Q: What does PBEsol give for Ti₄SnTe₈ (0 0 1) (space group No. 216) (film thickness 16.9 Å)?
A: The electron work function is 4.65 eV.

Q: What does r2SCAN give for BaPd₂Sn₂ (1 0 0) (space group No. 129) (film thickness 9.5 Å)?
A: The electron work function is 3.71 eV.

Task: estimate the r2SCAN result for the (0001) surface of Cs2TaBr6 (space group P-3m1) (18.8 Å film).
Answer: electron work function 3.43 eV

Task: estimate the PBEsol result for VMoC (112̄0) (space group No. 156) (film thickness 7.4 Å).
Answer: electron work function 3.94 eV